First-principles data

| Formula | Space group | Case | Method | Remark | Result |
|---|---|---|---|---|---|
| hexagonal AsNaZn | P$\bar{6}$m2, No. 187 | - | DFT-LDA | - | formation energy -0.30 eV/atom |
| CaLa2InN | P4/mmm | on the lattice of SrLa2InN | DFT (r2SCAN) | - | density of states within about 0.2 eV of the Fermi level 0.365 states/eV per atom; resistivity times mean free path, ρλ (mean over directions) 47.43 10⁻¹⁶ Ω m²; resistivity times mean free path, ρλ (in the basal plane) 47.03 10⁻¹⁶ Ω m²; resistivity times mean free path, ρλ (along c) 48.24 10⁻¹⁶ Ω m² |
| tetragonal Pd$_{6}$ScZr | P4/mmm, No. 123 | - | r2SCAN+SOC | - | formation energy -0.89 eV/atom |
| trigonal CdF$_{6}$GaIn | P312, No. 149 | ε$_{biax}$ = +2.4% in the (0001) plane | GW (G₀W₀@HSE06) | - | computed band gap 5.73 eV |
| tetragonal GeSn | P4/nmm, No. 129 | - | DFT (PBEsol) | - | volume 22.3 Å³/atom |
| orthorhombic AlAs$_{3}$Ga$_{3}$P | Pmm2, No. 25 | [010] axis strained uniaxially by -1.5% | PBEsol+D3 | - | volume 22.0 Å³/atom |
| rhombohedral NY$_{3}$ | R$\bar{3}$c, No. 167 | - | DFT (r2SCAN) | - | density of states within about 0.2 eV of the Fermi level 1.080 states/eV per atom |
| Hg6S3SeTe2 | C2/m | - | DFT (PBEsol) | - | formation energy -0.06 eV/atom |
| rhombohedral Al$_{2}$BaRh | R$\bar{3}$m, No. 166 | - | AM05 | - | formation energy -0.48 eV/atom |
| wolframite-type InO$_{4}$V | P2/c, No. 13 | ε$_{biax}$ = -1.5% in the (001) plane | DFT (PBEsol) | - | lowest optical phonon at the zone centre (negative if imaginary) 81.60 cm⁻¹; mean electronic relative permittivity 6.968; long-wavelength refractive index (mean over directions) 2.640 |
| tetragonal F$_{5}$GaRb$_{2}$ | P4/mmm, No. 123 | - | AK13 | - | computed smallest direct gap 8.252 eV |
| Lu2TeS | R-3m | - | r2SCAN+rVV10+SOC | - | density of states within about 0.2 eV of the Fermi level 0.318 states/eV per atom; mean Fermi velocity 3.874 10⁵ m/s |
| tetragonal As$_{2}$Mg | I4$_{1}$22, No. 98 | - | optB86b-vdW | - | hole mass (harmonic mean over directions) 0.267 m_e |
| rhombohedral As$_{2}$In$_{4}$NP | R3m, No. 160 | - | MS-B86bl | - | density of states within about 0.2 eV of the Fermi level 0.098 states/eV per atom |
| monoclinic CsTe$_{2}$V | C2/c, No. 15 | - | PBEsol+SOC | - | largest spin moment on one atom 1.976 μB; largest orbital moment on one atom, in size 0.011 μB |
| orthorhombic N | C222$_{1}$, No. 20 | 2 GPa | HSE06+D3 | doubtful: two programs disagree under rVV10 | lattice constant a 3.724 Å; lattice constant c 6.229 Å; shortest distance from N to its first shell of neighbours 1.101 Å; longest distance from N to its first shell of neighbours 1.101 Å; change in volume -21.27 % |